MgZn3O4 (space group Pm); r2SCAN; formation energy: -1.94 eV/atom
LaScPt2Zn (space group I-4m2); BEEF-vdW; formation energy: -0.98 eV/atom
Hf2ZrNbN4 (space group P3m1); OFR2 (remark: doubtful: it includes the strain energy of another functional's geometry); formation energy: -1.79 eV/atom
Ti2InO (space group P63/mmc); optB86b-vdW; formation energy: -1.44 eV/atom
WTi2Si6 (space group C222); HSE06 (remark: doubtful: it includes the strain energy of another functional's geometry); formation energy: -0.52 eV/atom
HgZn4SeTe4 (space group Cm); vdW-DF3-opt2 (remark: doubtful: it includes the strain energy of another functional's geometry); formation energy: -0.37 eV/atom
In3Al3N5Sb (space group Cm); PBEsol; formation energy: -0.40 eV/atom
SbGaPAs (space group R3m); LAK (remark: doubtful: it includes the strain energy of another functional's geometry); formation energy: -0.03 eV/atom
Lu2C (space group P-3m1); r²SCAN-L; formation energy: -0.46 eV/atom
Pd2AuGaSn (space group P3m1); PBEsol; formation energy: -0.35 eV/atom
CsGaTe2 (space group P42/m); LDA; formation energy: -0.64 eV/atom
MgCdSi2P4 (space group I-4); PET-OMAD-S (machine-learned potential); formation energy: -0.31 eV/atom
GaAl2As3 (space group P3m1); r2SCAN; formation energy: -0.57 eV/atom
Ag2CdGeS4 (space group I-4); HSE06 (remark: doubtful: it includes the strain energy of another functional's geometry); formation energy: -0.46 eV/atom
ScN (space group P42/mnm); RPA@r²SCAN; formation energy: -1.76 eV/atom [experiment: ScN (Fm-3m): formation enthalpy -284.5 kJ/mol (single crystal, 298 K)]
CGeSi4 (space group Cm); LDA; formation energy: 0.20 eV/atom